tetragonal LiYTe2 (#141) by DFT-PBEsol (remark: without LO-TO splitting) => highest phonon wavenumber at q = 0 (without LO–TO splitting) 171 cm^-1
tetragonal Y2NBi (#129) by DFT (r2SCAN) (remark: without LO-TO splitting) => highest phonon wavenumber at q = 0 (without LO–TO splitting) 505 cm^-1